Within CCSD(T)//ωB97X-D3(BJ), the gas-phase dissociation Si(OH)(OMe)3 → Si(OH)(OMe)2 + OCH3 (remark: not checked against measurements) is found to have a ΔE_diss(0 K) of 5.42 eV.